crystal & symmetry & system & functional & remark & result & experimental value \\
\hline
PNbSe4 & Cmmm & - & r2SCAN & - & mean atomic volume 23 Å3/atom & - \\
carborundum & P-6m2 & (0001) biaxial strain, ε = +2.4% & rev-vdW-DF2 & doubtful & mh* (harmonic average over directions) 0.717 m0 & unstrained SiC (α, P63mc): hole mass = 1 m_e (weighted average) \\
SrAl2HfO6 & Imm2 & (001) biaxial strain, ε = -1.6% & MACE-MPA-0 (machine-learned potential) & - & mean atomic volume 10 Å3/atom & - \\
half-Heusler TaFeSb & - & - & r2SCAN & - & formation energy from the elements -0.2 eV per atom & - \\
B4NSb3 & Pmm2 & - & PBE+D3 & doubtful: it includes the strain energy of another functional's geometry & formation energy from the elements 0.5 eV per atom & - \\
ordered Ga0.5Al0.5P & P-4m2 & - & PET-OMat-S (machine-learned potential) & - & lowest ω_opt(Γ) (< 0 if imaginary) 121.5 cm-1 & - \\
anti-NiAs-type niobium(III) nitride & - & (10-10) biaxial strain, ε = -3% & PBEsol & - & lattice parameter c 5.341 Å; calculated density 8.860 g/cm3; mean nearest-neighbor separation 2.154 Å; minimum first-shell distance around N 2.154 Å; first-shell N bond distance (max.) 2.179 Å; ε⊥ (normal to the (10-10) plane) 2.138 % & unstrained NbN (NaCl type, Fm-3m): density = 8.4 g/cm³; unstrained NbN (δ', P63/mmc): a = 2.97, c = 5.55 Å \\
ordered W0.5Mo0.5O3 & - & 2D sheet & LDA+U & doubtful & electron affinity 7.7 eV & - \\
BaSnZr2O6 & P4/mmm & - & PBE & doubtful: it includes the strain energy of another functional's geometry & formation energy from the elements -2.8 eV per atom & - \\
In3GaTeSe3 & P3m1 & +1.2% biaxial strain in the (0001) plane & HSE06 & doubtful: the step to a band edge, which was taken from another method's bands, may not hold here & theoretical minimum direct band gap 0.497 eV & - \\
GaVS4 & Cmmm & - & SevenNet-l3i5 (machine-learned potential) & doubtful: it relaxed to a cell whose proportions differ from the given one's by over 8% & mean atomic volume 20 Å3/atom & - \\
L12-ordered Au3Cu & - & +1% uniaxial strain parallel to [001] & r2SCAN+D4 & doubtful & N(E) within ~0.2 eV of EF 0.315 states/eV per atom & - \\